Formula & Space group & System & Functional & Remark & Result \\
\hline
Fe$_{4}$CoGe$_{2}$ & R-3m & - & r2SCAN & - & maximum local magnetic moment 2.74 μB; saturation magnetisation μ_0M_s 1.53 T; magnitude of the spin polarisation of the Fermi-level density of states 32 %; min(E$_{non}$-FM) − E$_{FM}$ 23 meV per magnetic atom \\
Li11Nb12O36 & P1 & - & r2SCAN & the magnetic order is undecided & maximum local magnetic moment 0.75 μB; saturation magnetisation μ_0M_s 0.02 T; min(E$_{non}$-FM) − E$_{FM}$ 0.0 meV per magnetic atom \\
Li$_{3}$Be$_{3}$As$_{2}$P & P4/nmm & - & HSE06 & - & calculated smallest direct band-gap energy E$_{g}$,dir 1.58 eV \\
Ca2HgSn & Fm-3m & - & r2SCAN & - & V/N 27.9 Å^3/atom \\
CaCo$_{2}$Zn$_{2}$(211) slab & I4/mmm & - & r2SCAN & - & workfunction 3.26 eV \\
barium selenite (BaSeO$_{3}$) & Cc & - & r2SCAN & - & mass per unit volume 5.21 g/cm^3; ΔE vs. competing phases 75 meV/atom; cohesive energy 4.61 eV per atom \\
cristobalite-type boron orthophosphate & I-4 & temperature: 300 & HSE06 & - & κ$_{L}$ along the highest-κ$_{L}$ direction (BTE, HSE06, 300 K) 52.59 W/(m·K); directionally averaged lattice thermal conductivity κ$_{L}$ of the isotopically pure crystal at 300 K from the HSE06 phonon BTE 49.81 W/(m·K); relative contribution of four-phonon processes to the scattering of heat-carrying modes at 300 K, from the Boltzmann transport equation with HSE06 10.0 %; HSE06 BTE mean free path Λ$_{50}$ at 50% thermal conductivity accumulation at 300 K 44.3 nm; κ$_{ph}$(300 K) along a from HSE06 Boltzmann transport calculations 52.59 W/(m·K); HSE06 phonon thermal conductivity in the b direction at 300 K from Boltzmann transport theory 52.59 W/(m·K) \\
Y$_{3}$InN$_{3}$ & P4/mmm & spin-orbit: if heavy & anisotropic Eliashberg theory in r²SCAN & - & T$_{c}$ (anisotropic Eliashberg, r2SCAN, any SOC correction included) 3.4 K \\
TiAl$_{4}$ & I4/m & treated as non-magnetic & r2SCAN & - & heat of formation -0.23 eV per atom \\
ScGa$_{3}$O$_{6}$ & R3 & carriers: electrons & a thermal average over PBEsol's bands (fitted to HSE06's) & - & m*$_{cond}$ (electrons, HSE06 bands) 0.342 m₀ \\
Ba$_{2}$LaLuGa$_{2}$O$_{8}$ & P2$_{1}$ & - & r2SCAN & - & net magnetic moment μ 0.00 μB/atom \\
ordered In$_{0.5}$Ga$_{0.375}$Al$_{0.125}$ & I4/mmm & - & r²SCAN+rVV10 & - & net magnetic moment μ 0.00 μB/atom \\
MgBeSiO$_{4}$ & Cmcm & - & DD-r²SCANH & - & smallest vertical gap relative to the band gap E$_{g}$, both from DD-r2SCANH 0.00 eV \\
BiInSe$_{2}$ & P4/mmm & - & r²SCAN+rVV10 & - & V/N 26.9 Å^3/atom \\
Li$_{2}$MgGeTe$_{4}$ & I-4 & - & r²SCAN+rVV10 & - & mass per unit volume 4.17 g/cm^3; ΔE vs. competing phases 25 meV/atom; cohesive energy 3.09 eV per atom \\
GeSbTe$_{3}$ & R-3 & - & HSE06 & - & net magnetic moment μ 0.00 μB/atom \\